At the DFT (PBEsol) level, YLuGe2O7 (C2, monoclinic) (remark: doubtful: the cell and its end members may not have kept one structure) shows a ΔE_mix vs. C2/m Lu2Ge2O7 and C2/m Y2Ge2O7 of -3.011 meV/atom.